{"formula": "step in which adsorbed CH2C(C)CH and adsorbed O react to give adsorbed CHC(C)CH and adsorbed OH on Mo(111)", "xc": "harmonic transition-state theory on rev-vdW-DF2", "remark": "this method missed its lab check on barriers", "log10 of the forward rate constant in site⁻¹ s⁻¹ at 200 °C and unit coverages": -2.3, "log10 of the forward rate constant in site⁻¹ s⁻¹ at 300 °C and unit coverages": 0.4, "log10 of the forward rate constant in site⁻¹ s⁻¹ at 400 °C and unit coverages": 2.3, "300 °C reverse rate constant per site at unit coverages, log10(k/s⁻¹)": 3.9}
{"formula": "the reaction CHNH* → HCN* + H* on Ru(10-11)", "xc": "harmonic transition-state theory on rev-vdW-DF2", "remark": "this method missed its lab check on barriers", "lg(k_fwd/s⁻¹) at 200 °C": 3.0, "lg(k_fwd/s⁻¹) at 300 °C": 4.8, "lg(k_fwd/s⁻¹) at 400 °C": 6.1, "300 °C reverse rate constant per site at unit coverages, log10(k/s⁻¹)": 3.1}
{"formula": "CH4* → CH3* + H* on Ir(111) precovered with 7.8 CH/nm²", "case": "cell cross-section 1.03 nm^2", "xc": "harmonic transition-state theory on rev-vdW-DF2", "remark": "this method missed its lab check on clean surfaces' barriers", "lg(k_fwd/s⁻¹) at 200 °C": -0.1, "lg(k_fwd/s⁻¹) at 300 °C": 1.7, "lg(k_fwd/s⁻¹) at 400 °C": 2.9, "300 °C reverse rate constant per site at unit coverages, log10(k/s⁻¹)": 6.6, "log10 γ (reaction probability per gas-phase collision with the surface, no blocking by the layer, 300 °C)": -9.6}
{"formula": "decomposition of adsorbed RhH(PF3) to adsorbed RhH and adsorbed PF3 on the Rh(111) surface", "xc": "harmonic transition-state theory on rev-vdW-DF2", "remark": "this method missed its lab check on barriers; a ligand is bound by another atom than usual", "lg(k_fwd/s⁻¹) at 200 °C": 11.6, "lg(k_fwd/s⁻¹) at 300 °C": 11.8, "lg(k_fwd/s⁻¹) at 400 °C": 12.0}
{"formula": "the reaction NH3* + O* → NH2* + OH* on Ru/Si-terminated CsCl-type RuSi(110)", "xc": "harmonic transition-state theory on RPBE//rev-vdW-DF2", "log10 of the forward rate constant in site⁻¹ s⁻¹ at 200 °C and unit coverages": 4.8, "log10 of the forward rate constant in site⁻¹ s⁻¹ at 300 °C and unit coverages": 6.0, "log10 of the forward rate constant in site⁻¹ s⁻¹ at 400 °C and unit coverages": 6.9, "300 °C reverse rate constant per site at unit coverages, log10(k/s⁻¹)": 8.5}